First-principles data

Formula & Symmetry & Case & Functional & Result & measured \\
\hline
Bi1 Br1 Te1 & P21/m & - & MACE-MPA-0+D3(BJ) (machine-learned potential) & highest Γ-point phonon frequency of the simulation cell 161.3 cm-1 & - \\
wurtzite InSb & P63mc & +1.5% strain applied along the [0001] axis & LDA & lowest q = 0 optical phonon frequency ν_opt (minus sign if imaginary) 30.86 cm-1 & - \\
Ba1 Nb2 O6 Sr1 & Fm-3m & - & MACE-MPA-0 (machine-learned potential) & elastic-constant Debye temperature T_D 479.6 K & - \\
Zr2GaP & R-3m & - & HSE12 & density of states N(E) averaged over approximately E_F ± 0.2 eV 0.196 states/eV per atom; average Fermi velocity 4.688 10⁵ m/s & - \\
alpha-MoTe2 & - & -0.5% strain applied along the [1-100] axis & r2SCAN+rVV10 & unit-cell parameter a 3.530 Å; length of lattice vector c 14.20 Å; calculated density 7.590 g/cc; average nearest-neighbour interatomic distance 2.717 Å; shortest Te–X distance (X in the first shell) 2.717 Å; longest Te bond length in the first coordination shell 2.721 Å & unstrained MoTe2 (2H, P63/mmc): a = 3.519, c = 13.964 Å (slightly Te-deficient, MoTe2-x with x 0.01-0.1); unstrained MoTe2 (P63/mmc): density = 7.7 g/cm³ \\
ordered In0.5Al0.5S & Cm & - & AFQMC & energy of cohesion 4.042 eV atom⁻¹ & - \\
Au1 Cu4 In1 & F-43m & - & GGA-PBEsol & lowest q = 0 optical phonon frequency ν_opt (minus sign if imaginary) 71.26 cm-1; EPC constant λ 0.390; electronic mean free path ℓ at 300 K 10.44 nm & - \\
Cu1 Ga1 Mn1 & P63/mmc & biaxially strained by +2.4% in the (11-20) plane & HSE & density of states N(E) averaged over approximately E_F ± 0.2 eV 0.282 states/eV per atom; spin polarization P close to the Fermi level -15.64 %; largest atomic spin magnetic moment 4.357 Bohr magnetons; elastic strain energy 8.147 meV atom⁻¹; mean in-plane stress (negative in compression) 3.580 GPa & - \\